Simulation summary

formula & symmetry & case & functional & calculated electronic band gap [eV] \\
\hline
FrKBr2 & R-3m & - & hybrid DFT (HSE06) & 5.1 \\
LaInSe2 & No. 160 & constrained to the YInSe2 lattice & hybrid DFT (HSE06) & 0.8 \\
ordered Cd0.5Hg0.5Se0.75Te0.25 & No. 156 & - & hybrid DFT (HSE06) & 0.3 \\
Ti3MoCuNi & No. 139 & biaxial ε∥ = +1%, (110) plane & hybrid DFT (HSE06) & 0.0 \\